{"formula": "SnBi4Po7(10-13)", "sg": "P-3m1", "xc": "r2SCAN+rVV10", "workfunction [eV]": 4.51}
{"formula": "Pt2Se3(0001)", "sg": "R-3m", "xc": "r2SCAN+rVV10", "workfunction [eV]": 5.18}
{"formula": "C54-TiSi2(101)", "measured": "TiSi2 (Fddd): work function 3.95 eV", "xc": "r²SCAN", "workfunction [eV]": 4.95}
{"formula": "NiRu3Ga4", "sg": "Pmmm", "case": "(111) surface, no spin", "xc": "r²SCAN", "workfunction [eV]": 4.66}
{"formula": "Zr5Pb3(10-10)", "sg": "P6_3/mcm", "xc": "r²SCAN", "workfunction [eV]": 4.21}
{"formula": "Mn2CoSi(100)", "sg": "I-4m2", "xc": "r²SCAN", "workfunction [eV]": 4.46}
{"formula": "Rh3Ge(112)", "sg": "I4/mcm", "xc": "r²SCAN", "workfunction [eV]": 4.80}
{"formula": "Ti2Al", "sg": "P63/mmc", "case": "(21-30) surface", "xc": "r²SCAN", "workfunction [eV]": 4.15}
{"formula": "FeCo3Ge(11-20)", "sg": "R3m", "xc": "r²SCAN", "workfunction [eV]": 4.73}
{"formula": "CaCu5-type LaNi5(21-31)", "measured": "LaNi5 (phase not stated): work function 3.47 eV (1200 to 1450 K, thermionic, at maximum emission current, thermionic emission)", "xc": "r²SCAN", "workfunction [eV]": 3.74}
{"formula": "A15 Mo3Ir(100)", "xc": "LDA", "workfunction [eV]": 4.79}
{"formula": "TbPt3Zn2", "sg": "P63/mmc", "case": "(10-14) surface", "xc": "r²SCAN", "workfunction [eV]": 4.21}
{"formula": "Ti5TaOs4(11-20)", "sg": "R-3m", "xc": "r²SCAN", "workfunction [eV]": 4.66}
{"formula": "Li6CuGa2(10-11)", "sg": "R-3m", "xc": "r²SCAN", "workfunction [eV]": 3.08}
{"formula": "FeAl(110)", "sg": "P4/mmm", "xc": "r²SCAN", "workfunction [eV]": 4.58}
{"formula": "WIr2(010)", "sg": "Pnma", "xc": "r²SCAN", "workfunction [eV]": 5.21}
{"formula": "Sc3PtGe3(001)", "sg": "C2/m", "xc": "r²SCAN", "workfunction [eV]": 4.42}
{"formula": "ZrCoSi(201)", "sg": "Pnma", "xc": "r²SCAN", "workfunction [eV]": 3.89}
{"formula": "TiV2C2(010)", "sg": "Immm", "xc": "r²SCAN", "workfunction [eV]": 4.02}
{"formula": "TiCu2P", "sg": "I41/amd", "case": "(112) surface", "xc": "r²SCAN", "workfunction [eV]": 4.29}
{"formula": "γ-Ti3O5", "sg": "C2/c", "case": "(112) surface", "xc": "r²SCAN", "workfunction [eV]": 4.10}
{"formula": "Mn3Ga2Al2(10-1)", "sg": "C2/m", "xc": "r²SCAN", "workfunction [eV]": 4.21}
{"formula": "Mn5CuGa4", "sg": "P4/mmm", "case": "(110) surface", "xc": "r²SCAN", "workfunction [eV]": 4.38}
{"formula": "Ti3Nb2Mo(013)", "sg": "P2_1/m", "xc": "r²SCAN", "workfunction [eV]": 4.47}
{"formula": "omega-Zr(10-11)", "sg": "P6/mmm", "measured": "Zr (P63/mmc): work function 4.05 eV (thermionic)", "xc": "r²SCAN", "workfunction [eV]": 3.78}
{"formula": "LaPtSi2", "sg": "Cmcm", "case": "(110) surface", "xc": "r²SCAN", "workfunction [eV]": 2.93}
{"formula": "Fe3NiP2(10-11)", "sg": "P-62m", "xc": "r²SCAN", "workfunction [eV]": 4.54}
{"formula": "Th2C(100)", "sg": "Fd-3m", "xc": "r²SCAN", "workfunction [eV]": 2.93}
{"formula": "LiHoPd6O8(100)", "sg": "Pm-3", "xc": "r2SCAN+rVV10", "workfunction [eV]": 4.65}
{"formula": "Ba2Rh3Sn5(101)", "sg": "Ibam", "xc": "r²SCAN", "workfunction [eV]": 3.44}
{"formula": "ScFe6Ga6", "sg": "Immm", "case": "(011) surface", "xc": "r²SCAN", "workfunction [eV]": 4.22}
{"formula": "MnP-type FeP(011)", "xc": "r²SCAN", "workfunction [eV]": 5.18}